Calculated properties

trigonal ZnCuY in No. 157, Li at the Zn position, 1/9 substitution
functional: HISS
mean density of states in a window of roughly ±0.4 eV centred on E<sub>F</sub>: 0.559 states/eV per atom

trigonal Zr<sub>6</sub>C<sub>2</sub>N in No. 162, Hf at the Zr position, 1/18 substitution
functional: HSE
remark: doubtful: the cells may differ in a second way, such as a distortion that only some of them made, so their differences needn't come from the stated change
mean density of states in a window of roughly ±0.4 eV centred on E<sub>F</sub>: 0.519 states/eV per atom

tetragonal Al<sub>4</sub>Zn<sub>3</sub>PdCa<sub>2</sub> in No. 115, neutral vacant Ca site, 30-atom supercell
functional: GGA-PBEsol
remark: doubtful
mean density of states in a window of roughly ±0.4 eV centred on E<sub>F</sub>: 0.477 states/eV per atom

orthorhombic Zn<sub>7</sub>PtSr<sub>2</sub> in No. 21, Au at the Zn position (site 4 of 5), 1/21 substitution
functional: vdW-DF2
mean density of states in a window of roughly ±0.4 eV centred on E<sub>F</sub>: 0.448 states/eV per atom

beta-WP<sub>2</sub>
functional: N12
mean density of states in a window of roughly ±0.4 eV centred on E<sub>F</sub>: 0.195 states/eV per atom

RhCoZnAl in F-43m, neutral Al vacancy, 32-atom cell
functional: HSE
mean density of states in a window of roughly ±0.4 eV centred on E<sub>F</sub>: 0.354 states/eV per atom
spin polarization ratio near the Fermi energy: -21.82 %
total spin moment per cell: 10.65 μ_B
largest local spin magnetic moment μ<sub>spin</sub>: 1.948 μ_B

tetragonal Au<sub>4</sub>Pd<sub>2</sub>Ca in No. 139
functional: r2SCAN+SOC
mean density of states in a window of roughly ±0.4 eV centred on E<sub>F</sub>: 0.350 states/eV per atom

cubic RhCa<sub>2</sub> in No. 225, Pb at the Rh position, 1/16 substitution
functional: r²SCAN
mean density of states in a window of roughly ±0.4 eV centred on E<sub>F</sub>: 0.534 states/eV per atom

cubic ZnNiPtHf in No. 216, Ti at the Hf position, x_Ti = 12.5%
functional: HSE
mean density of states in a window of roughly ±0.4 eV centred on E<sub>F</sub>: 0.473 states/eV per atom

MnAu12Ag3 in P4/mmm, neutral Mn-on-Au antisite (site 3 of 5), 32-atom cell
functional: GGA-PBEsol
mean density of states in a window of roughly ±0.4 eV centred on E<sub>F</sub>: 0.350 states/eV per atom
spin polarization ratio near the Fermi energy: -9.16 %
total spin moment per cell: 12.89 μ_B
largest local spin magnetic moment μ<sub>spin</sub>: 4.159 μ_B

trigonal Sn<sub>4</sub>Ni<sub>3</sub>Pt<sub>2</sub> in No. 156, neutral antisite Sn on the Pt sublattice (8-fold site), 36-atom supercell
functional: HSE
mean density of states in a window of roughly ±0.4 eV centred on E<sub>F</sub>: 0.341 states/eV per atom

tetragonal Al<sub>2</sub>NiRu<sub>2</sub>Ti in No. 99, Ga at the Al position (next to 5 Al, 4 Ni, 4 Ru and 1 Ti), 1/8 substitution
functional: GGA-PBEsol
mean density of states in a window of roughly ±0.4 eV centred on E<sub>F</sub>: 0.429 states/eV per atom